optB88-vdW//rev-vdW-DF2 predicts that SiF₃N(CH₃)₂ adspecies on the Si termination of TaSi₂(10-12) (remark: the same calculation in rev-vdW-DF2 missed its lab check on binding energies) has a harmonic ΔG_ads at 200 °C, 10 Pa of 0.67 eV, a harmonic ΔG_ads at 300 °C, 10 Pa of 0.94 eV and a harmonic ΔG_ads at 400 °C, 10 Pa of 1.20 eV. HSE06 ΔSCF on r²SCAN+rVV10 geometries predicts that an N atom (in C8H24N4Ta; bonded to 2 C and Ta; N-C 1.45 Å, N-Ta 2.05 Å) of the adsorbed product of the step Ta(NMe2)5 → Ta(NMe2)4* + NMe2* on bare amorphous InGaZnO₄ substrate (surface concentration Γ = 0.86 nm⁻²) (remark: its lab check passed, but had no case like this; one small patch, and a learned potential made the glass; the product may have lower forms) has a N 1s core ionization energy (relative to the vacuum level of the surface with no adsorbate, calibrated using one experimental peak) of 403.68 eV.